Task: estimate the r²SCAN+rVV10 result for the band of the rock of CH3 bonded to N (mixed with the bend of OH bonded to Si; umbrella of CH3 bonded to Si; the higher in wavenumber of 2 such; 2 modes per cell) at the reacting site after the step O-H* + SiMe3(NMe2) → O-SiMe2(NMe2)* + CH4 on a-SiO₂ (4.1 OH/nm²) (1.5 nm² surface cell) (remark: such values missed their lab check in r2SCAN+rVV10; one small patch, and a learned potential made the glass; noisy force constants; the product may have lower forms).
Answer: intensity-weighted band center in the harmonic approximation 1280 cm-1